Calculated properties

compound	symmetry	system	functional	remark	result
the gas-phase reaction Hf(NiPr2)(OMe)3 → Hf(OMe)3 + NiPr2	-	-	a collision-limit estimate on ωB97M-V//PBE0-D3(BJ)	not checked against measurements	upper-bound log10 k(p→∞) at 200 °C, with k in s⁻¹ -21.0; upper-bound log10 k(p→∞) at 300 °C, with k in s⁻¹ -13.7; upper-bound log10 k(p→∞) at 400 °C, with k in s⁻¹ -8.5
O vacancy with added NH near the interface of amorphous HfO2 on amorphous In2O3	-	5.4 Å into the amorphous HfO2 from interface 1	hybrid DFT (HSE06)	one site in one model; a metastable level; the passivant doesn't stay bonded at the defect; includes a wider rearrangement of the stack; an unsure charge correction; its depth differs with its charge; this method missed its lab check	Fermi level above the amorphous In2O3 VBM at which charge states +5 and +4 have equal formation energy 1.11 eV
β-Si3N4(0001) surface with 6.0 NH2/nm² and 6.0 NH/nm²	-	reaction B-N-H* + SiH2Cl2 → B-N-SiH2Cl* + HCl (next cycle's ligand exchange; following N-H* + BCl3 → N-BCl2* + HCl and then N-BCl2* + NH3 → N-BCl(NH2)* + HCl and then N-BCl(NH2)* + NH3 → N-B(NH2)2* + HCl; the grafted B is bonded to one NH of the surface), 1.50 nm² cell	rev-vdW-DF2//r2SCAN+rVV10	not checked against measurements	E_ads before reaction (negative = bound) -0.63 eV; E(separated products) − E(separated reactants) 0.27 eV; final-state energy with the by-product desorbed, referenced to the isolated reactants (best site found) 0.12 eV; reaction energy from isolated reactants to adsorbed products (before desorption) -0.86 eV; desorption energy of the gas-phase product 1.12 eV
interface model of orthorhombic Hf0.5Zr0.5O2(100) on a-Al2O3	-	O atom (bonded to 3 Al at 1.77 to 1.85 Å; 2.7 Å from the defect's centre; 2.4 Å into the amorphous Al2O3 from the interface) at an O vacancy (charge -1; spin moment 1 μB; at the interface) in a stack	PBEsol ΔSCF on HSE06 geometries	atoms' shifts narrowly missed their lab check; one small model of the interface; the alloy is an ordered stand-in; the mean of any spin-split line	O 1s CLS vs. the same atom with the defect absent -0.36 eV
intermediate local minimum on the potential energy surface of the gas-phase protolysis PtF5I + HI → PtF4I2 + HF	-	triplet, whose only reacting bonds are the old Pt-F and the new H-F	ωB97M-V//ωB97X-D3(BJ)	not checked against measurements; strong spin-orbit coupling is left out	ΔH(298 K) relative to separated reactants -213.3 kJ mol⁻¹
SiH3(NMe2) adsorbed on α-cristobalite SiO2(101) with 4.9 Cl per nm²	-	coverage 0.61 per nm², intact	RPBE-D3//r2SCAN+rVV10	not checked against measurements	E_ads (negative for stable adsorption) -0.33 eV
nitrogen on the oxygen site with added hydrogen near the interface of a-Al2O3 on a-In3GaZn2O8	-	2.4 Å into the amorphous In3GaZn2O8 from interface 1	HISS	one site in one model; a metastable level in HSE06; the glass itself may hold the carrier; the passivant doesn't stay bonded at the defect; the same calculation in HSE06 missed its lab check	Fermi level above the amorphous In3GaZn2O8 VBM at which charge states +1 and 0 have equal formation energy 0.98 eV
the reactant complex of the gas-phase protolysis Ta(CH3O)2F3 + CH3OH → Ta(CH3O)3F2 + HF	-	singlet	ωB97X-D3(BJ)	-	r(H–F) for the bond made in the reaction 2.22 Å; H–F Mayer BO (bond made in the reaction) 0.00
clean 2×2-reconstructed AlN(0001) with aluminum adatoms	-	reaction Si2H6(g) → SiH3* + SiH3* (dissociative adsorption; SiH3 goes to the Al adatom and SiH3 to the Al rest atom) at an adatom and the nearest rest atom (bare Al and bare Al), 1.00 nm² cell	rev-vdW-DF2//r2SCAN+rVV10	not checked against measurements	E_ads before reaction (negative = bound) -0.84 eV
bare anatase-phase TiO2 (101) substrate	-	surface Ti atom (bonded to 5 O, and to Cl of the adsorbate; 0.8 Å below the adsorbate-free surface's top heavy atom; one of 2 alike) beside reacted SiCl4 (split into Cl3Si (on O and Ti) and Cl (on Ti)), coverage 0.86 per nm²	r2SCAN+rVV10	other products may be lower	d_min(Ti–O) 1.80 Å; d_max(Ti–O) 2.06 Å; titanium–chlorine bond distance to the adsorbate 2.83 Å
hexagonal GeO2	-	migration of the molybdenum interstitial, path: the lowest for long-range travel along one line, charge +2	hybrid DFT (HSE06)	a rival form or path lies close; the supercell may bias an open shell's anisotropy; not checked against measurements	lowest principal value of the migration dipole tensor, P_saddle − ⟨P_ground⟩ with the ground state averaged over its orientations (positive when it dilates the lattice) -5.5 eV; middle principal value of the elastic dipole difference between the transition state and the orientational average of the ground state, positive for expansion -1.8 eV; largest principal value of the saddle-point elastic dipole tensor relative to the orientationally averaged ground-state dipole tensor (positive for lattice expansion) 2.7 eV
H2O2* → 2 OH* step on Ir(111) bearing an adlayer of 2.9 CH2CHCH2/nm²	-	1.03 nm² cell	RPBE//rev-vdW-DF2	it binds differently on the clean surface	difference in gas-referenced transition-state energy between the covered and clean surfaces (covered − clean) 0.39 eV
clean Si(001)-(2×1) under −3.0% biaxial strain	-	neutral Ga atom on Si's site, 2.22 nm² cell	RPBE//r2SCAN+rVV10	r2SCAN+rVV10 missed its lab check; may include the trapping of the dopant's carrier	segregation energy from the ninth to the sixth atomic layer, negative if favourable -0.03 eV
the reaction SiH2I2* → SiH2I* + I* on Si-terminated C54-TiSi2(111) precovered with 3.7 N(CH3)2 per nm²	-	1.36 nm² cell	rev-vdW-DF2	not checked against measurements; it may split as it lands	energy of reaction with all species adsorbed separately -0.47 eV
zinc-blende GaAs	-	O(As)–As(Ga) pair, charge 0, spin 1/2, about C3v symmetry, nucleus: As with 4 Ga at 2.45 to 2.48 Å, 8.31 Å from the atom with the most spin, mean of 6 alike	hybrid DFT (HSE06)	this charge is never the stable one; the cell is far too small for this state; the isotropic part lacks core polarization; in a test radical the isotropic part was over 25% off the all-electron value	⁷⁵As principal hyperfine coupling constant of smallest magnitude 58.0 MHz; arsenic-75 hyperfine tensor eigenvalue with the middle absolute value 59.4 MHz; ⁷⁵As principal hyperfine coupling constant of largest magnitude 66.1 MHz
ZrHfO4	Pc, monoclinic	W(Hf)–N(O) pair, polar orthorhombic phase, Hf and Zr in alternate (001) planes, charge -1, spin 1, on the O site with 2 Hf and 2 Zr at a mean 2.19 Å, about C1 symmetry, nucleus: Zr with 7 O at 2.04 to 2.25 Å, 3.44 Å from the atom with the most spin	PBEsol on HSE06 geometries	-	Voronoi atomic spin population ρ 0.011 electrons